formula & symmetry & system & theory & remark & result \\
\hline
HfC & Fm$\bar{3}$m & vacancy-mediated copper diffusion, C-site substitutional–vacancy pair, vacancy also on the C site & RPBE on r2SCAN geometries & the same calculation in r2SCAN missed its lab check & diffusion activation energy at constant vacancy concentration 3.08 eV \\
the gas-phase oxidative addition Ru(cymene) + HCl → RuH(cymene)Cl & - & cymene: p-cymene & r2SCAN-D4//ωB97X-D3(BJ) (ωB97X-V for some structures) & the same calculation in ωB97M-V missed its lab check on transition metals' reaction enthalpies & reaction enthalpy ΔH$_r$ (298 K) -271.7 kJ mol⁻¹ \\
bare (0001) face of cobalt & - & reaction [C5H7O2]* + Hf(NMe2)4 → NMe2* + [C5H7O2]Hf(NMe2)3* (Hf(NMe2)4 = tetrakis(dimethylamido)hafnium) at a full inhibitor layer of acetylacetone (enol) (bound by Hacac → C5H7O2* + ½ H2; 2.7 per nm²), less one molecule per cell,, cell footprint 1.47 nm² & r2SCAN+rVV10 & not checked against measurements; from a constrained structure, not a true saddle & transition-state energy relative to the separated reactants -0.20 eV; barrier height measured from the adsorbed state 0.53 eV \\
rutile GeO$_2$ & - & Y$_\text{Ge}$, direction-averaged, q = -1, n$_{def}$ = 1e20 cm⁻³, carrier-phonon scattering not included & HSE06 (partly with r2SCAN force constants) + T-matrix and Boltzmann transport & the same calculation in r2SCAN missed its lab check on dopants that give free carriers; the defect's scattering is probably a little low & phonon thermal conductivity k$_{ph}$ at 300 K for a Casimir length of 20 nm 12.7 W/mK; phonon thermal conductivity k$_{ph}$ at 300 K for a Casimir length of 100 nm 21.3 W/mK; phonon thermal conductivity k$_{ph}$ at 300 K for a Casimir length of 1000 nm 31.3 W/mK \\
wurtzite AlN with In on 33.3% of the cation sites & - & (0001) film at -1% biaxial strain, one quasi-random Al32In16N48 cell & DFT-r2SCAN & not checked against measurements & static dielectric tensor component ε$_{11}$ = ε$_{22}$ at constant strain (3 ∥ c) 8.93; c-axis static dielectric constant, strain-clamped 10.29 \\
one manganese atom on a suspended hexagonal BN single layer with one boron monovacancy & - & adsorbed state, 71-atom supercell of the sheet & HSE06+rVV10 on r2SCAN+rVV10 geometries & - & highest occupied molecular orbital (HOMO) energy with respect to the vacuum on the atom's side of the sheet -5.24 eV; lowest unoccupied level relative to vacuum on the atom side -3.27 eV \\
In-Ga-Zn oxide (amorphous, 2:2:1 metal atomic ratio) & - & O atom (bonded to 1 In and 2 Ga; 3.37 Å from the defect) at interstitial H (charge +1; as a hydroxyl; nearest metals In at 2.6 Å, In at 2.8 Å, In at 2.9 Å, In at 3.0 Å and Ga at 3.1 Å) & DFT-r2SCAN & not checked against measurements; a learned potential made the glass; without the cell's charged background, about 0.2 eV higher per unit of positive charge; with the core hole its sign may differ & O 1s binding energy shift in the initial-state approximation, relative to the O mean in the pristine film -0.10 eV; initial-state ΔBE(O 1s) vs. the same atom without the defect 0.03 eV \\
monoclinic ZrO$_2$ & - & Ag$_\text{i}$ migration, path: the lowest for long-range travel, charge +1 & DFT-HSE06 & not checked against measurements & migration barrier 2.36 eV \\
Sr$_4$In$_2$N & I4$_1$/amd & relaxed using the r2SCAN functional & PBEsol + Boltzmann transport with a constant mean free path & not checked against measurements & orbital MR (B ⊥ I, Bλ = 100 T nm, three-axis average) 4.3 %; orbital MR (B ⊥ I, Bλ = 1000 T nm, three-axis average) 120 %; ordinary (orbital) longitudinal magnetoresistance averaged over three axes at a field–mean-free-path product of 100 T nm 1.1 %; ordinary (orbital) longitudinal magnetoresistance averaged over three axes at a field–mean-free-path product of 1000 T nm 9.1 % \\
gas-phase dissociation CrCp2⁺ → CrCp + Cp⁺ & - & - & ωB97M-V//ωB97X-D3(BJ) & not checked against measurements & dissociation energy at 0 K 6.71 eV \\
free-standing HfO$_2$ slab (parent phase: monoclinic P21/c, orientation: (010), cation layers: 6) & - & no adsorbates & r2SCAN+rVV10 & this method missed its lab check & cation layer 1–2 spacing change vs. bulk (layer 1 at surface, avg. of both sides) -8.2 %; cation layer 2–3 spacing change vs. bulk (layer 1 at surface, avg. of both sides) 2.0 %; cation layer 3–4 spacing change vs. bulk (layer 1 at surface, avg. of both sides) -0.8 % \\
MgF$_2$(110) & - & ligand transfer F* + Si(CH3)4 → CH3* + SiF(CH3)3, which hands CH3 to a top Mg atom (originally bonded to 5 F), simulation cell with a 1.58 nm² cross-section parallel to the surface & RPBE//r2SCAN+rVV10 & not checked against measurements; the ligand ends on another atom & overall reaction energy, separated reactants to separated products 1.43 eV; desorption energy (E$_{des}$) of the gas-phase product -0.59 eV \\
Ir(OH) + O⁺ + 2e⁻ channel in the electron ionization of gas-phase IrO(OH) & - & - & B2GP-PLYP-D3(BJ)//ωB97X-D3(BJ) & not checked against measurements; includes a large, rough spin-orbit shift & thermodynamic energy threshold E$_{thr}$ at 0 K 19.80 eV \\
aqueous-phase Si–O bond scission in the SiO$_2$ cluster model Si(OSiH$_3$)F$_2$-OSiH$_3$ by HO$_2$⁻ without O–O cleavage in the anion & - & associative alternative to the lowest reaction path identified, at 1 M etchant with 3 more explicit waters & PBE0-D3(BJ)/SMD//B3LYP-D4 & this method missed its lab check; rough, as a constrained structure stands in for a saddle & largest free energy barrier at 25 °C measured from the reactants or any preceding minimum 71.3 kJ mol⁻¹ \\
amorphous In-Ga-Zn oxide (In:Ga:Zn = 3:2:1) & - & O atom (neighbours Ga at 1.84 Å (which has 3 O), Ga at 1.92 Å (4 O), In at 2.12 Å (6 O); 2.73 Å from the defect) at an O vacancy (charge +1; the missing O was bonded to 3 In and 1 Ga; nearest metals Ga at 1.8 Å, In at 2.3 Å, In at 2.6 Å, In at 2.7 Å and In at 3.7 Å) & DFT-r2SCAN & a learned potential made the glass; this form is never the stable one in HSE06 & s-channel spin population in the atom's projector augmented-wave sphere 0.008 electrons; atomic p spin population (PAW sphere) 0.046 electrons \\
r-TiO$_2$ (rutile phase) & - & (110) film strained 25% of the way to the lattice of WO2, space group Imma, the ideal rutile cell's axes a ≤ b & r2SCAN+rVV10 & this method missed its lab check; r2SCAN+rVV10 missed a lab check of how strain shifts anatase's soft mode; undoped rutile TiO2 comes out much too soft & soft-mode frequency (E ∥ a) 104 cm^-1; soft-mode frequency along the b axis 104 cm^-1; soft-mode frequency ω$_s$ in the c direction 100 cm^-1; soft-mode dielectric strength normalised to the sum over all polar phonons (E ∥ a) 0.19; fraction of the b-axis ionic permittivity due to the soft mode 0.19; soft-mode fraction of the ionic dielectric tensor component ε$_{ion}$,cc 0.20 \\
reaction HfF$_4$(OH$_2$)(g) + e⁻ → HfF$_3$(OH$_2$)⁺(g) + F(g) + 2e⁻ & - & - & r2SCAN-D4//ωB97X-D3(BJ) & not checked against measurements & thermodynamic energy threshold E$_{thr}$ at 0 K 13.14 eV \\
yttrium-doped tetragonal Hf$_{0.5}$Zr$_{0.5}$O$_2$ (space group P42/nmc) with Y on 6.25% of its cation sites and compensating vacancies on 1.56% of its O sites & - & Hf$_{15}$Zr$_{15}$Y$_2$O$_{63}$ SQS supercell, one configuration, matched to the polar phase's (111) plane at -2% biaxial strain, own lowest-energy orientation & DFT (LDA) & the same calculation in r2SCAN+rVV10 missed its lab check & mean static dielectric constant at fixed strain 34.4; clamped out-of-plane static dielectric constant, with the fourfold axis tilted about 55° from the normal 40.9; smallest eigenvalue of the static ε$_r$ tensor at zero strain change 21.7; intermediate principal static dielectric constant at constant strain 32.8; largest principal static dielectric constant at fixed strain 48.7 \\
gas-phase reaction Al(Me-amd)Cl2 → Al(CH3)Cl2 + CH3NCNCH3 & - & Me-amd: N,N'-dimethylacetamidinate & transition-state theory on PBE0-D3(BJ) with Lindemann falloff & the same calculation in ωB97M-V missed its lab check on main-group rates; the saddle lies below the separated products; a bond opens before this saddle, over an unknown barrier & log10 of the upper limit to the rate constant in s⁻¹ at 300 °C in 100 Pa of N$_2$ -9.3 \\
MoF$_6$ + SiH$_2$Cl$_2$ → MoClF$_5$ + SiH$_2$ClF TS (ligand exchange, gas phase) & - & singlet PES & ωB97X-D3(BJ) & - & incipient Si–F bond distance 1.79 Å; Mayer bond order of the developing silicon–fluorine bond 0.60 \\
12.5 cat.% Nb-doped tetragonal Hf$_{0.5}$Zr$_{0.5}$O$_2$ (P42/nmc) with compensating vacancies on 3.12% of cation sites & - & stress-free, Zr$_{14}$Hf$_{13}$Nb$_4$O$_{64}$ SQS supercell, one configuration & HSE06 on r2SCAN+rVV10 geometries & the same calculation in r2SCAN+rVV10 missed its lab check; the tetragonal cell is distorted, and is tetragonal only on average & total energy difference with respect to the polar Pca2_1 polymorph 26.2 meV per formula unit \\
InF3(01-12) & - & reaction In* + F* + Ga(NMe2)3(g) → In(NMe2)* + GaF(NMe2)2(g) at a top In atom (originally bonded to 6 F), 1.17 nm² cell & r2SCAN+rVV10 & not checked against measurements & reaction energy ΔE for taking up the ligand -0.45 eV \\
(Y, Sc)-codoped Hf$_{0.5}$Zr$_{0.5}$O$_2$ in the antipolar Pbca structure (3.12% and 3.12% cation substitution, respectively, with compensating vacancies at 1.56% of O sites) & - & stress-free, Hf$_{15}$Zr$_{15}$YScO$_{63}$ SQS supercell, one configuration & HSE06 on r2SCAN+rVV10 geometries & not checked against measurements & total energy difference with respect to the polar Pca2_1 polymorph -7.0 meV per formula unit \\
diamond (C) & - & Ge$_\text{C}$–H$_\text{i}$, charge +1, atom: Ge with 4 C at 1.77 to 1.79 Å, part of the defect & PBEsol ΔSCF on r2SCAN geometries & such values missed their lab check & Ge 2p XPS chemical shift vs. Ge on the C site (q = 0) 0.92 eV \\
methylated amorphous SiO$_2$ with 2.8 Si-CH$_3$/nm² and 1.4 OH/nm² (model of SiOCH) & - & reaction O-H* + SiMe(NMe2)3 → O-SiMe(NMe2)2* + HNMe2 (SiMe(NMe2)3 = tris(dimethylamino)(methyl)silane), cell footprint 1.45 nm² & rev-vdW-DF2//r2SCAN+rVV10 & r2SCAN+rVV10 missed its lab check on barriers; one patch of a glass that a learned potential made; the slab may have a lower form & barrier height measured from the adsorbed state 0.57 eV; transition-state energy relative to the separated reactants -0.27 eV \\
amorphous InGaZnO$_4$ quenched at 3 K/ps & - & In atom (bonded to 6 O; to 5 O without the defect; 3.35 Å from the defect) at interstitial H (charge -1; as H on metal; nearest metals Zn at 1.6 Å, In at 1.8 Å, In at 3.4 Å, In at 3.4 Å and Zn at 3.4 Å) & LAK on r2SCAN geometries & such values missed their lab check, which had only other elements; a learned potential made the glass; usually not the lowest form at this charge; includes a lasting rearrangement of the glass & ¹¹⁵In NMR quadrupolar coupling parameter C_Q 281 MHz \\
F impurity at the bcc Mo Σ9 (221)[1$\bar{1}$0] symmetric tilt GB & - & interstitial site, solute coverage 1.12 atoms/nm² & DFT-r2SCAN & - & d$_{min}$(F-Mo) 2.19 Å; net Bader charge of the F solute atom -0.81 e; segregation-induced normal expansion of the grain boundary, relative to the undecorated boundary 0.10 Å \\
non-crystalline In-Zn oxide of metal composition In:Zn = 1:5 & - & Zn atom (bonded to 4 O; 3.45 Å from the defect) at interstitial H (charge -1; as H on metal; nearest metals Zn at 1.6 Å, Zn at 1.7 Å, Zn at 2.4 Å, Zn at 2.6 Å and Zn at 3.1 Å) & HSE06 on r2SCAN geometries & such values missed their lab check; a learned potential made the glass; usually not the lowest form at this charge & C_Q (e²qQ/h) of ⁶⁷Zn -10.2 MHz \\
gas-phase dissociation V(O)H3⁺ (rearranged) → VH3⁺ (rearranged) + O & - & - & ωB97M-V//ωB97X-D3(BJ) & not checked against measurements; unsure, as CCSD(T) disagrees; spin-contaminated; lacks the spin-orbit correction & dissociation energy at 0 K 5.61 eV \\
cubic AlP & - & F$_\text{P}$, charge state 0, off-center F resembling a vacancy-interstitial pair, defect density 1e20 cm⁻³ & r2SCAN + T-matrix and Boltzmann transport & this method missed its lab check & decrease in the lattice contribution to the thermal conductivity at 300 K 59 %; additional thermal resistivity at 300 K 14 m K/kW \\
AlN & P6$_3$mc & O on N's site at the I2 stacking fault on (0001), net charge +1 e & DFT-r2SCAN & - & Bader charge of O at the site nearest the fault plane -1.79 e; shortest interatomic distance from O at the site adjacent to the fault plane (closest site) 1.956 Å; Bader charge on O in the bulk-like region far from the fault -1.80 e; shortest bond length of O in the bulk-like region away from the fault 1.957 Å \\
In-Ga-Zn oxide (amorphous, 1:1:4 metal atomic ratio) & - & Ga atom (bonded to 4 O; 3.43 Å from the defect) at interstitial H (charge -1; as H on metal; nearest metals Zn at 1.6 Å, Zn at 1.8 Å, In at 2.9 Å, Zn at 3.0 Å and In at 3.3 Å) & HSE06 on r2SCAN geometries & such values missed their lab check; a learned potential made the glass; usually not the lowest form at this charge & ⁷¹Ga quadrupole coupling C_Q (eQV_zz/h) -18.9 MHz \\